Task: estimate the r²SCAN result for YFeNi4 (space group Cmmm).
Answer: colour CIELAB (L*) 81, colour CIELAB (a*) 1, colour CIELAB (b*) 0.00 and colour CIELAB (C*) 1

Task: estimate the r²SCAN result for LaPd₄In₂Al (space group R3̄m).
Answer: colour CIELAB (L*) 78, colour CIELAB (a*) 8, colour CIELAB (b*) 16 and colour CIELAB (C*) 18